{"compound": "iridium", "space_group": "Fm3̄m", "system": "in uniaxial strain normal to (111), lateral lattice held", "method": "DFT (r2SCAN)", "stiffness of the softest long-wavelength acoustic wave (at 6% tensile strain) [GPa]": 130.5}
{"compound": "tantalum", "space_group": "Im3̄m", "system": "in biaxial tension in (100), equal strains in the plane, free along its normal", "method": "DFT (r2SCAN)", "stiffness of the softest long-wavelength acoustic wave (at 3.5% biaxial strain) [GPa]": 16.4}
{"compound": "aluminum nitride", "space_group": "P6₃mc", "system": "wurtzite structure, in compression along [2-1-10], other stresses relaxed", "method": "DFT (r2SCAN)", "stiffness of the softest long-wavelength acoustic wave (at 12% compressive strain) [GPa]": 23.0, "stiffness of the softest long-wavelength acoustic wave (at 14% compressive strain) [GPa]": -1.9}
{"compound": "lithium niobate", "space_group": "R3c", "system": "LiNbO3-type structure, in compression along [2-1-10], other stresses relaxed", "method": "DFT (r2SCAN)", "stiffness of the softest long-wavelength acoustic wave (at 14% compressive strain) [GPa]": 2.5}
{"compound": "GaAs", "space_group": "F-43m", "system": "in shear on (110) along [1-10], other stresses relaxed", "method": "DFT (r2SCAN)", "stiffness of the softest long-wavelength acoustic wave (at 31.5% shear strain) [GPa]": 5.0}
{"compound": "Rh", "space_group": "Fm-3m", "system": "in compression along [111], other stresses relaxed", "method": "DFT (r2SCAN)", "remark": "run without spin, though a magnetic state lies lower at the highest stress; past the first instability in r2SCAN", "stiffness of the softest long-wavelength acoustic wave (at 12% compressive strain) [GPa]": 28.2, "stiffness of the softest long-wavelength acoustic wave (at 14% compressive strain) [GPa]": -6.5}
{"compound": "ruthenium monosilicide", "space_group": "Pm3̄m", "system": "in tension along [100], other stresses relaxed", "method": "DFT (r2SCAN)", "remark": "past the first instability in r2SCAN", "stiffness of the softest long-wavelength acoustic wave (at 8.8% tensile strain) [GPa]": 33.7, "stiffness of the softest long-wavelength acoustic wave (at 10% tensile strain) [GPa]": 21.7}
{"compound": "tungsten disilicide", "space_group": "I4/mmm", "system": "C11b structure, in tension along [001], other stresses relaxed", "method": "DFT (r2SCAN)", "remark": "past the first instability in r2SCAN", "stiffness of the softest long-wavelength acoustic wave (at 10% tensile strain) [GPa]": 97.9, "stiffness of the softest long-wavelength acoustic wave (at 15% tensile strain) [GPa]": 32.8}
{"compound": "silicon", "space_group": "Fd3̄m", "system": "under a constant hydrostatic tension of 2 GPa, in tension along [111], other stresses relaxed, stress and strain counted from the hydrostatic state", "method": "DFT (r2SCAN)", "stiffness of the softest long-wavelength acoustic wave (at 15% tensile strain) [GPa]": 32.9}
{"compound": "copper", "space_group": "Fm3̄m", "system": "under a constant hydrostatic pressure of 8 GPa, in shear on (111) along [11-2], other stresses relaxed, stress and strain counted from the hydrostatic state", "method": "DFT (r2SCAN)", "stiffness of the softest long-wavelength acoustic wave (at 10.5% shear strain) [GPa]": 15.4}
{"compound": "silicon carbide", "space_group": "P6₃mc", "system": "4H polytype, in shear on (10-11) along [-12-10], other stresses relaxed", "method": "DFT (r2SCAN)", "stiffness of the softest long-wavelength acoustic wave (at 28% shear strain) [GPa]": 27.1}
{"compound": "lithium tantalate", "space_group": "R3c", "system": "LiNbO3-type structure, in shear on (11-20) along [1-100], other stresses relaxed", "method": "DFT (r2SCAN)", "remark": "past the first instability in r2SCAN", "stiffness of the softest long-wavelength acoustic wave (at 17.5% shear strain) [GPa]": -2.7}
{"compound": "germanium", "space_group": "Fd3̄m", "system": "in tension along [210], other stresses relaxed", "method": "DFT (r2SCAN)", "stiffness of the softest long-wavelength acoustic wave (at 17.5% tensile strain) [GPa]": 9.7}
{"compound": "zirconium dioxide", "space_group": "P4₂/nmc", "system": "tetragonal structure, in shear on (010) along [100], other stresses relaxed", "method": "DFT (r2SCAN)", "stiffness of the softest long-wavelength acoustic wave (at 7% shear strain) [GPa]": 6.1}
{"compound": "carbon", "space_group": "Fd3̄m", "system": "under a constant hydrostatic pressure of 4 GPa, in tension along [100], other stresses relaxed, stress and strain counted from the hydrostatic state", "method": "DFT (r2SCAN)", "remark": "past the first instability in r2SCAN", "stiffness of the softest long-wavelength acoustic wave (at 32.5% tensile strain) [GPa]": -7.2}
{"compound": "ruthenium", "space_group": "P6₃/mmc", "system": "in tension along [2-1-10], other stresses relaxed", "method": "DFT (r2SCAN)", "stiffness of the softest long-wavelength acoustic wave (at 10% tensile strain) [GPa]": 62.2}
{"compound": "zirconium nitride", "space_group": "Fm3̄m", "system": "in shear on (111) along [11-2], other stresses relaxed", "method": "DFT (r2SCAN)", "remark": "past the first instability in r2SCAN", "stiffness of the softest long-wavelength acoustic wave (at 28% shear strain) [GPa]": 29.9, "stiffness of the softest long-wavelength acoustic wave (at 31.5% shear strain) [GPa]": 14.4, "stiffness of the softest long-wavelength acoustic wave (at 35% shear strain) [GPa]": 2.6}
{"compound": "ruthenium aluminide", "space_group": "Pm3̄m", "system": "in compression along [110], other stresses relaxed", "method": "DFT (r2SCAN)", "remark": "run without spin, though a magnetic state lies lower at the highest stress", "stiffness of the softest long-wavelength acoustic wave (at 8% compressive strain) [GPa]": 80.8, "stiffness of the softest long-wavelength acoustic wave (at 10% compressive strain) [GPa]": 62.2}
{"compound": "hafnium nitride", "space_group": "Fm3̄m", "system": "in tension along [100], other stresses relaxed", "method": "DFT (r2SCAN)", "stiffness of the softest long-wavelength acoustic wave (at 5% tensile strain) [GPa]": 101.6, "stiffness of the softest long-wavelength acoustic wave (at 7.5% tensile strain) [GPa]": 74.0}
{"compound": "calcium fluoride", "space_group": "Fm3̄m", "system": "fluorite-type structure, in tension along [100], other stresses relaxed", "method": "DFT (r2SCAN)", "remark": "past the first instability in r2SCAN", "stiffness of the softest long-wavelength acoustic wave (at 12.5% tensile strain) [GPa]": 13.8, "stiffness of the softest long-wavelength acoustic wave (at 15% tensile strain) [GPa]": 8.5, "stiffness of the softest long-wavelength acoustic wave (at 17.5% tensile strain) [GPa]": 2.9, "stiffness of the softest long-wavelength acoustic wave (at 27.5% tensile strain) [GPa]": -19.1, "stiffness of the softest long-wavelength acoustic wave (at 42.5% tensile strain) [GPa]": -42.7}
{"compound": "molybdenum disilicide", "space_group": "I4/mmm", "system": "C11b structure, under a constant hydrostatic pressure of 8 GPa, in tension along [001], other stresses relaxed, stress and strain counted from the hydrostatic state", "method": "DFT (r2SCAN)", "remark": "past the first instability in r2SCAN", "stiffness of the softest long-wavelength acoustic wave (at 12.5% tensile strain) [GPa]": 85.8, "stiffness of the softest long-wavelength acoustic wave (at 15% tensile strain) [GPa]": 60.3, "stiffness of the softest long-wavelength acoustic wave (at 17.5% tensile strain) [GPa]": 31.9}
{"compound": "cobalt disilicide", "space_group": "Fm3̄m", "system": "fluorite-type structure, under a constant hydrostatic pressure of 4 GPa, in tension along [100], other stresses relaxed, stress and strain counted from the hydrostatic state", "method": "DFT (r2SCAN)", "remark": "run without spin, though a magnetic state lies lower at the highest stress; past the first instability in r2SCAN", "stiffness of the softest long-wavelength acoustic wave (at 15% tensile strain) [GPa]": 4.5, "stiffness of the softest long-wavelength acoustic wave (at 17.5% tensile strain) [GPa]": -2.6, "stiffness of the softest long-wavelength acoustic wave (at 20% tensile strain) [GPa]": -3.1, "stiffness of the softest long-wavelength acoustic wave (at 32.5% tensile strain) [GPa]": 48.9, "stiffness of the softest long-wavelength acoustic wave (at 50% tensile strain) [GPa]": 5.4}
{"compound": "silicon nitride", "space_group": "P6₃/m", "system": "β-Si3N4-type structure, in uniaxial strain normal to (10-10), lateral lattice held", "method": "DFT (r2SCAN)", "stiffness of the softest long-wavelength acoustic wave (at 18% tensile strain) [GPa]": 68.4}
{"compound": "hafnia", "space_group": "P2₁/c", "system": "baddeleyite structure, axes a < b < c, β = 100°, in biaxial tension in (010), equal strains in the plane, free along its normal", "method": "DFT (r2SCAN)", "remark": "past the first instability in r2SCAN", "stiffness of the softest long-wavelength acoustic wave (at 5% biaxial strain) [GPa]": -7.1, "stiffness of the softest long-wavelength acoustic wave (at 6% biaxial strain) [GPa]": -115.3}
{"compound": "ZnO", "space_group": "P63mc", "system": "wurtzite structure, in shear on (11-22) along [11-2-3], other stresses relaxed", "method": "DFT (r2SCAN)", "stiffness of the softest long-wavelength acoustic wave (at 14% shear strain) [GPa]": 14.5}
{"compound": "gallium(III) oxide", "space_group": "C2/m", "system": "β-gallia-type structure, axes b < c < a, β = 104°, in shear on (100) along [00-1], other stresses relaxed", "method": "DFT (r2SCAN)", "stiffness of the softest long-wavelength acoustic wave (at 21% shear strain) [GPa]": 10.7}
{"compound": "cobalt", "space_group": "P6₃/mmc", "system": "under a constant hydrostatic pressure of 4 GPa, in tension along [2-1-10], other stresses relaxed, stress and strain counted from the hydrostatic state", "method": "DFT (PBEsol)", "stiffness of the softest long-wavelength acoustic wave (at 7.5% tensile strain) [GPa]": 21.5}
{"compound": "tungsten", "space_group": "Im3̄m", "system": "in uniaxial strain normal to (111), lateral lattice held", "method": "DFT (r2SCAN)", "stiffness of the softest long-wavelength acoustic wave (at 27% tensile strain) [GPa]": 26.7}
{"compound": "titanium nitride", "space_group": "Fm3̄m", "system": "under a constant hydrostatic pressure of 8 GPa, in tension along [111], other stresses relaxed, stress and strain counted from the hydrostatic state", "method": "DFT (r2SCAN)", "remark": "past the first instability in r2SCAN", "stiffness of the softest long-wavelength acoustic wave (at 20% tensile strain) [GPa]": 13.0, "stiffness of the softest long-wavelength acoustic wave (at 22.5% tensile strain) [GPa]": -19.7, "stiffness of the softest long-wavelength acoustic wave (at 25% tensile strain) [GPa]": -50.4, "stiffness of the softest long-wavelength acoustic wave (at 37.5% tensile strain) [GPa]": -148.9}